Computed values

We ran DFT (PBEsol) on barium zirconium germanide (BaZrGe2) (Pmn21, #31) ([010] axis strained uniaxially by +2%) and found that its calculated band gap is 0.00 eV.
We ran HSE06+D3(BJ)-ATM on zinc-blende GeC (F-43m) (+3.6% uniaxial strain along [111], other dimensions held) and found that its calculated band gap is 2.28 eV.
When CdI2-type HfSe2 is calculated with rev-vdW-DF2, the calculated band gap is 0.47 eV. As measured, it has a band gap of 1.13 eV (n-type).
We ran GFN1-xTB (tight binding) on NbMoSe2S2 (P3m1, #156) (under uniaxial strain of -1.5% in the [1-100] direction, other dimensions fixed) and found that its calculated band gap is 0.00 eV.
When AgF2H (R-3m, #166) is calculated with GW (G₀W₀@PBE), the calculated band gap is 4.80 eV.
When silver bismuth antimonide (Ag5Bi3Sb4) (Pmm2, #25) is calculated with DFT (PBEsol), the calculated band gap is 0.00 eV.
When indium gallium aluminum nitride (In3GaAl2N6) (Cm, #8) is calculated with HSE06@PBE, the calculated band gap is 1.83 eV.
We ran HSE06 hybrid DFT on a free-standing 2D crystal of bismuth chloride (BiCl3) (uniaxially strained in-plane by +0.8%, normal to a shortest lattice vector) and found that its calculated band gap is 4.29 eV.